DFT results

At the r2SCAN level, LuRhPb [P-62m] (no spin) shows a bulk modulus B0 of 112 GPa.
According to HSE06, Th2TeSe5 [No. 6] has a calculated energy gap of 1.54 eV.
At the r²SCAN+U+rVV10 level, Zn2FeOCl5 [No. 25] shows an average volume per atom of 21.1 Å³/atom.
At the r²SCAN+rVV10 level, RbLi4Br5 [No. 4] shows a calculated minimum direct band gap of 5.18 eV.
At the r²SCAN+rVV10 level, Ni(NH3)2Cl2 [No. 44] shows a formation enthalpy of -0.63 eV per atom.
At the HSE06 level, elpasolite Cs2KAlF6 [Fm-3m] shows an average volume per atom of 17.9 Å³/atom.
According to r²SCAN+rVV10, MgCdS2 [Cmmm] has a ρ of 3.37 g/cm3 and a cohesive energy per atom of 3.49 eV per atom.
According to HSE06, Li5SrBeN3 [C2/m] has a calculated energy gap of 1.88 eV.
At the r²SCAN+rVV10 level, Cs4BiSbCl12 [No. 166] shows a formation enthalpy of -1.72 eV per atom.
According to r²SCAN+U, VCO3 [No. 167] has a formation enthalpy of -1.90 eV per atom.
At the r²SCAN+rVV10 level, YZn3P3 [No. 160] shows a net magnetization of 0.00 Bohr magnetons per atom.
At the r²SCAN+U level, MnHAsO3 [No. 2] shows a net magnetization of 0.00 Bohr magnetons per atom.
According to HSE06, Rb3Cu3As2 [R-3m] has a net magnetization of 0.00 Bohr magnetons per atom.
According to HSE06, Ba3ZrO5 [No. 71] has a calculated minimum direct band gap of 4.19 eV, a ρ of 5.99 g/cm3 and a decomposition energy (negative if stable) of 58 meV atom⁻¹.
At the PBE level, BaGa2SiSe6 [P1] shows a formation enthalpy of -0.90 eV per atom.
According to r2SCAN, LiCaBO3 [No. 189] has a calculated energy gap of 4.33 eV.